Computed values

Crystal & Symmetry & System & Functional & Result \\
\hline
WNbS$_{2}$Te$_{2}$ & - & neutral antisite sulfur on the tellurium sublattice (S$_\text{Te}$) (next to 2 Nb and 1 W) in a sheet, 36 atoms/cell & SOGGA & average DOS within approximately ±0.4 eV of the Fermi level 0.516 states/eV per atom \\
ordered Mg$_{0.5}$Hg$_{0.5}$Te & Pmn2$_{1}$ & - & SCAN+rVV10 & directionally averaged hole effective mass (harmonic mean) 0.374 m_e \\